According to rev-vdW-DF2, Ti(C$_{6}$H$_{6}$) adsorbed on the Si-terminated C54-TiSi$_{2}$(111) surface precovered with 17.6 Si atoms/nm² (1.82 nm² cell) (remark: the surface itself rearranges; the layer rearranges into a lower form than its reference; an adsorbed state may be short-lived; the layer is metastable) has a shortest bond from adsorbate Ti to surface Si of 2.49 Å, a longest Ti-C bond length within the adsorbate of 2.41 Å and a longest C-C bond length within the adsorbate of 1.42 Å.

At the r2SCAN+rVV10 level, Ti(OiPr)4 adsorbed on bare NiSi(010), in the setting Pnma, whose b is the shortest axis (coverage 0.44 per nm², intact) (remark: partly dissociated, with a bond stretched by over 18%; the thin slab distorts; the surface is metastable, as it has a lower form) shows a shortest bond from adsorbate Ti to surface Si of 2.63 Å, a shortest bond from adsorbate O to surface Ni of 2.02 Å, a shortest bond from adsorbate O to surface Si of 1.75 Å, a largest change in Ti-O bond length on adsorption of 0.375 Å, a largest change in C-O bond length on adsorption of 0.061 Å and a largest change in C-C bond length on adsorption of -0.013 Å.